Within DFT-LDA, GaYCO in R-3m is found to have a calculated Eg^dir of 1.679 eV.